First-principles data

formula  case  method  nearest-neighbor W–N distance (3 N atoms) [Å]  W–N stretching force constant for the 3 nearest N neighbors [eV/Å²]  d(W–N) for the 4th nearest N atom [Å]  W–N stretching force constant for the 4th nearest N atom [eV/Å²]
gallium mononitride  W-for-Ga substitution (W_Ga), defect charge +1, spin magnetic moment 2 μB  DFT-r2SCAN  1.99  13.7  2.03  11.8